Formula; Symmetry; Theory; Result
BaRuO4; I41/a; r2SCAN; "crystallographic density D_x 5.01 g/cc; signed distance to the hull of all other phases (positive above) 8 meV/atom; atomization energy per atom 5.09 eV per atom"
GeO4V; No. 109; r2SCAN+U with independent particles and r2SCAN+U's gap; "independent-particle electronic dielectric constant 6.39; absorption coefficient at 589 nm 1.79 per μm; maximum theoretical power conversion efficiency (PCE) of a solar absorber layer 50 nm thick 9.5 %"
Ni4Sn (1 0 5); No. 74; r2SCAN; work function 4.66 eV
Th3Y; No. 12; r2SCAN+rVV10, for the best-conducting or the mean polarisation; lowest plasmon energy for the most conductive or the average polarisation 12.10 eV